First-principles data

1. WV<sub>2</sub>O<sub>8</sub> in P1, triclinic, P1 order with 75% unlike pairs: PET-OMat-S (machine-learned potential) bulk modulus B 76 GPa
2. BiLuMg<sub>2</sub>O<sub>6</sub> in R3, rhombohedral: DFT (PBEsol) bulk modulus B 135 GPa
3. Pd2AgCu3 in I4/mmm: r2SCAN meta-GGA bulk modulus B 157 GPa
4. Li<sub>2</sub>Ba<sub>2</sub>AsBi in Amm2, orthorhombic: PET-OMAD-S (machine-learned potential) bulk modulus B 31 GPa
5. Al<sub>3</sub>Ir<sub>4</sub>Fe in P4/mmm, tetragonal: r2SCAN meta-GGA bulk modulus B 252 GPa
6. TiBaP<sub>2</sub> in R-3m, rhombohedral: DFT (PBEsol) bulk modulus B 76 GPa
7. Al<sub>2</sub>SnGeP<sub>4</sub> in Amm2, orthorhombic, Amm2 order with 100% unlike pairs: PET-MAD-S 1.6 (machine-learned potential) bulk modulus B 55 GPa
8. Al<sub>4</sub>Pt<sub>2</sub>Mo in R-3m, rhombohedral, on the lattice of CrPt2Al4: MACE-MPA-0 (machine-learned potential) bulk modulus B 188 GPa
9. YIr2Ge2 in P4/nmm: DFT (PBEsol) bulk modulus B 177 GPa
10. Ag<sub>2</sub>Au<sub>5</sub>Mg in I4/mmm, tetragonal: PET-MAD-S 1.6 (machine-learned potential) bulk modulus B 104 GPa
11. Ga<sub>2</sub>MoSbO<sub>8</sub> in Cmmm, orthorhombic: PET-OMat-S (machine-learned potential) (remark: not the ground state) bulk modulus B 185 GPa
12. In<sub>2</sub>BiScO<sub>6</sub> in P-6m2, hexagonal: SevenNet-l3i5 (machine-learned potential) bulk modulus B 137 GPa
13. ZnIrCrTi in F-43m, cubic: DFT (PBEsol) bulk modulus B 195 GPa
14. Al<sub>12</sub>CuCo in R-3, rhombohedral: MACE-MPA-0 (machine-learned potential) bulk modulus B 94 GPa
15. SnRhTiLi in F-43m, cubic: DFT-LDA bulk modulus B 151 GPa
16. Sr<sub>4</sub>Si<sub>3</sub>O<sub>10</sub> in I4/mmm, tetragonal: SevenNet-0 (machine-learned potential) bulk modulus B 152 GPa
17. SnCdPb<sub>2</sub>S<sub>4</sub> in R-3m, rhombohedral: r2SCAN meta-GGA bulk modulus B 63 GPa
18. NiPt<sub>2</sub>Mo<sub>3</sub>Si<sub>3</sub> in P3m1, trigonal: DFT (PBEsol) bulk modulus B 189 GPa
19. Pd<sub>5</sub>Pt in P-62m, hexagonal: EAM (force field) bulk modulus B 192 GPa
20. Al<sub>4</sub>Nb<sub>2</sub>Dy in I4/mmm, tetragonal: MACE-MPA-0 (machine-learned potential) bulk modulus B 109 GPa
21. Al4Bi3Sb in I4mm: DFT (PBEsol) bulk modulus B 28 GPa
22. MgZn3Se4 in P-43m: r2SCAN meta-GGA bulk modulus B 61 GPa
23. CuAg<sub>7</sub> in Fm-3m, cubic: GFN1-xTB (tight binding) bulk modulus B 109 GPa
24. MoWZn<sub>2</sub>N<sub>4</sub> in P-6m2, hexagonal: SevenNet-0 (machine-learned potential) bulk modulus B 343 GPa
25. Ba2VInAl2S8 in P-42m, on the lattice of Sr2VInAl2S8: r2SCAN meta-GGA bulk modulus B 49 GPa
26. Co3Bi in I4/mmm: r2SCAN meta-GGA bulk modulus B 121 GPa
27. Al<sub>2</sub>SnCo in Cmcm, orthorhombic, on the lattice of CoGaAl2: DFT (PBEsol) bulk modulus B 190 GPa
28. Au<sub>9</sub>Fe<sub>7</sub> in I4/mmm, tetragonal: EAM (force field) (remark: not the ground state; doubtful: it relaxed to a cell whose proportions differ from the given one's by over 8%) bulk modulus B 168 GPa
29. Ti5WFe4 in P4/mmm, at 4 GPa: MACE-MPA-0 (machine-learned potential) bulk modulus B 205 GPa
30. AgBGe<sub>4</sub>N<sub>4</sub> in P-43m, cubic: PET-OMAD-S (machine-learned potential) (remark: doubtful: the cell is unstable against strain in DFT) bulk modulus B 33 GPa
31. Tl<sub>3</sub>AuTi<sub>4</sub> in P4/mmm, tetragonal: DFT (PBEsol) bulk modulus B 114 GPa
32. V3Mn4Ga in Pmmm: rVV10 (remark: doubtful) bulk modulus B 205 GPa